Ni3VSeS3 in R3m by DFT (r2SCAN) → distance between the nearest vanadium and sulfur atoms 2.20 Å, distance between the nearest nickel and sulfur atoms 2.23 Å, distance between the nearest vanadium and selenium atoms 2.33 Å
C₆H₆MnN₄S₂ in P2₁/c, No. 14 by r²SCAN+rVV10 → distance between the nearest carbon and hydrogen atoms 1.09 Å, distance between the nearest carbon and nitrogen atoms 1.15 Å, distance between the nearest carbon and sulfur atoms 1.60 Å, distance between the nearest manganese and nitrogen atoms 2.09 Å
K₃ScTa₂O₈ in P3̄m1, No. 164 by DFT (r2SCAN) → distance between the nearest tantalum and oxygen atoms 1.80 Å, distance between the nearest scandium and oxygen atoms 2.12 Å, distance between the nearest potassium and oxygen atoms 2.48 Å
Na₄RuN₃ in Cc, No. 9 by DFT (r2SCAN) → distance between the nearest ruthenium and nitrogen atoms 1.77 Å, distance between the nearest sodium and nitrogen atoms 2.33 Å
SO₃ in Ama2, No. 40 by r²SCAN+rVV10 → distance between the nearest sulfur and oxygen atoms 1.41 Å
TlHg₂InBr₈ in P1̄, No. 2 by r²SCAN+rVV10 → distance between the nearest mercury and bromine atoms 2.54 Å, distance between the nearest indium and bromine atoms 2.60 Å, distance between the nearest thallium and bromine atoms 3.25 Å
Sc₃BiAsO in P2₁/m, No. 11 by DFT (r2SCAN) → distance between the nearest scandium and oxygen atoms 2.03 Å, distance between the nearest scandium and arsenic atoms 2.67 Å, distance between the nearest scandium and bismuth atoms 2.97 Å
CsMnCl₄ in C2/m, No. 12 by r²SCAN+U+rVV10 → distance between the nearest manganese and chlorine atoms 2.23 Å, distance between the nearest cesium and chlorine atoms 3.48 Å
Sc8PSe3S3 in R-3m by DFT (r2SCAN) → distance between the nearest scandium and sulfur atoms 2.55 Å, distance between the nearest scandium and phosphorus atoms 2.56 Å, distance between the nearest scandium and selenium atoms 2.73 Å
ReH₂Br₆ in P2₁/c, No. 14 by r²SCAN+rVV10 → distance between the nearest hydrogen and bromine atoms 1.68 Å, distance between the nearest rhenium and bromine atoms 2.46 Å
Sc₂ZrAg in Imm2, No. 44 by DFT (r2SCAN) → distance between the nearest scandium and silver atoms 2.86 Å, distance between the nearest zirconium and silver atoms 2.96 Å
NbMnSb in F-43m by DFT (r2SCAN) → distance between the nearest manganese and antimony atoms 2.63 Å, distance between the nearest niobium and manganese atoms 2.63 Å